Calculations on the silicon-magnesium pair (Si_C–Mg_Si) in 4H-silicon carbide in P6_3mc (4H polytype, charge +3, spin 1/2, on the quasi-cubic site of C and the quasi-cubic site of Si, about Cs symmetry) with r2SCAN on HSE06 geometries yield a combined contribution of all carbon atoms to the net spin magnetisation of 0.27 electrons, a combined contribution of all magnesium atoms to the net spin magnetisation of 0.13 electrons and a combined contribution of all silicon atoms to the net spin magnetisation of 0.60 electrons.